First-principles data

HSE gives PdNi3 in I4/mmm, No. 139 a DOS within ~0.2 eV of EF of 0.446 states/eV per atom, a spin polarization around the Fermi energy of -53.37 % and a highest spin magnetic moment among all atomic sites of 1.152 μB.